First-principles data

| formula | space group | case | functional | remark | result |
|---|---|---|---|---|---|
| AuI | P42/ncm | - | PBE+D3 | - | calculated E_g (direct) 1.606 eV |
| Ga2BAsSb2 | P3m1 | - | DFT (PBEsol) | - | theoretical density 5.642 g/cm³; nearest-neighbor distance averaged over all atoms 2.354 Å; lattice parameter a 4.001 Å; c lattice constant 9.950 Å; ⟨d⟩ from the B site to its 4 NNs 2.329 Å |
| Ti3TaNb4Ru8 | P4mm | -0.5% biaxial strain in the (100) plane | r2SCAN meta-GGA | doubtful | elastic strain energy 1.334 meV per atom |
| Cd4Se3S | Pm-3m | +2% biaxial strain in the (001) plane, other dimensions held | DFT (PBEsol) | - | elastic strain energy 8.241 meV per atom; mean biaxial stress (tension positive) 3.087 GPa |
| Ga3P2As | I-4m2 | - | GFN1-xTB (tight binding) | - | elastic tensor component C44 42.80 GPa; ν_VRH 0.277; Vickers hardness (empirical model) 5.171 GPa; polycrystalline longitudinal elastic wave velocity v_l 5.157 km/s; speed of sound (shear waves, polycrystal) 2.865 km/s; Debye temperature derived from elastic moduli 334.3 K |
| CdZnSe2 | R3m | - | DFT (PBEsol) | - | average volume per atom 25.1 Å³/atom |
| MnFePt6 | P4/mmm | - | MS2 | - | net magnetic moment μ 1.12 μB/atom |
| HfNb2N3 | P-3m1 | - | DFT (PBEsol) | - | theoretical density 10.45 g/cm³; nearest-neighbor distance averaged over all atoms 2.205 Å; lattice parameter a 3.111 Å; c lattice constant 7.702 Å; ⟨d⟩ from the Hf site to its 6 NNs 2.207 Å |